compound & symmetry & measured & method & result \\
\hline
BaV2O6 & Pbam & BaV2O6 (C222): formation enthalpy = -2282 kJ/mol (298 K) & r2SCAN+rVV10 & ΔEf -2.83 eV/atom \\
CsFe2Te2 & Cmmm, No. 65 & - & r2SCAN meta-GGA & ρ_calc 5.69 g/cm^3; signed distance to the hull of all other phases (positive above) 73 meV atom⁻¹; cohesive energy (E_coh) 3.39 eV/atom \\
SrLa2Nb2WO12 & I41/a, No. 88 & - & r2SCAN meta-GGA & phonon mean free path at 50% cumulative lattice thermal conductivity at 600 K (BTE, r2SCAN) 6.5 nm; lattice contribution to the thermal conductivity at 600 K (directional average, single isotope per element, r2SCAN + BTE) 1.62 W/mK; 4ph scattering rate Γ_4ph normalised by the total rate for heat-carrying modes at 600 K (BTE with r2SCAN force constants) 10.2 % \\
TaNi2Pt & Pmn21, No. 31 & - & r2SCAN meta-GGA & ρ_calc 15.46 g/cm^3; signed distance to the hull of all other phases (positive above) -17 meV atom⁻¹; cohesive energy (E_coh) 6.24 eV/atom; density of states at the Fermi level 0.44 per eV per atom \\